r2SCAN run on Rh3PuO6 (Cmmm, No. 65) finished: formation energy = -1.6 eV per atom
r2SCAN run on Eu2UO5 (C2/c, No. 15) finished: formation energy = -3.5 eV per atom